r2SCAN+U run on CrScSr3O6 (space group #167), neutral Sc vacancy defect (VSc), scandium-rich environment finished: change of net moment = 1 μB
r²SCAN run on OsCuSr2O6(112) slab (space group #87), terminated by half a layer of O, with O beneath finished: work function = 4.71 eV
r²SCAN run on ZrHfO4 (space group #7), O-O pair (O_i–O_i), alloy with ordered site occupancy finished: binding energy (positive if they attract) (O_i(0) + O_i(0) → O_i–O_i(0)) = 0.15 eV
r²SCAN run on rammelsbergite (NiAs2) (space group #58), (010) surface plane, As-terminated, with Ni beneath finished: surface energy = 1.10 J/m2